First-principles data

compound; symmetry; case; theory; remark; result
HfTi3Si8; No. 44; -; DFT-PBEsol; -; D(E) averaged from about 0.4 eV below to about 0.4 eV above EF 0.291 states/eV per atom
Ni7Pd; No. 225; -; DFT-PBEsol; -; net spin moment 0.61 Bohr magnetons per atom
GaAlAsBi; No. 25; -; PET-OMAD-S (machine-learned potential); -; "Voigt–Reuss–Hill shear modulus 25.38 GPa; E_Hill 65.33 GPa; Poisson's ratio (Hill) 0.287; vL (polycrystal) 3.815 km/s; transverse acoustic velocity vT in polycrystalline form 2.084 km/s; θD^el 230.5 K"
Ir3Ge7-type Mo3Sb7; -; at p = 3 GPa; DFT-r2SCAN; -; calculated Eg 0.00 eV
Eu2Cu3Ga5; No. 115; -; PBE+U; -; net spin moment 0.00 Bohr magnetons per atom
antifluorite Rb2S; -; at p = 1 GPa; GW (G0W0@PBE); -; calculated Eg 3.77 eV
Li2CdSiO4; No. 20; +1.5% uniaxial strain parallel to [001]; DFT-PBEsol; doubtful; directionally averaged hole effective mass (harmonic mean) 2.984 m_0
VSnS4; No. 10; -; PBE+D3(BJ); not the ground state; heat of formation -0.65 eV per atom
NbWIr6; P-6m2; +1% uniaxial strain along [0001]; rSCAN; -; D(E) averaged from about 0.2 eV below to about 0.2 eV above EF 0.447 states/eV per atom
Hf4S5Se3; No. 8; -; DFT-PBEsol; doubtful: the gap is so narrow that the bands may be crossed or inverted; calculated lowest direct band-gap energy E_dir 0.121 eV
Sn4S2SeTe; No. 65; -; DFT-PBEsol; -; "crystal density 5.922 g/cm^3; mean nearest-neighbour (NN) spacing 2.935 Å; lattice constant a 8.383 Å; unit cell dimension b 11.87 Å; unit-cell edge length c 4.201 Å; mean bond length between the Sn site and its 6 nearest neighbours 2.968 Å"
WTiV2O8; No. 10; -1.5% uniaxial strain parallel to [001]; MACE-MPA-0 (machine-learned potential); -; "strain energy 0.958 meV/atom; axial stress under uniaxial loading (tensile positive) -1.798 GPa"